Computed values

Crystal & Case & Method & Remark & Saddle-point energy relative to the isolated reactants [eV] & Activation energy from the adsorbed state [eV] & Increase in TS energy caused by the inhibitor, relative to the uninhibited surface, each at its best site [eV] \\
\hline
clean W(110) surface & reaction HfCp(NMe2)3 → C11H22HfN3* + H* (by C-H scission; HfCp(NMe2)3 = (cyclopentadienyl)tris(dimethylamido)hafnium) at a full inhibitor layer of aniline (bound by aniline → C6H6N* + ½ H2; 2.7 per nm²), 1.48 nm² supercell & r2SCAN+rVV10 & not checked against measurements & 0.27 & 1.24 & 3.48 \\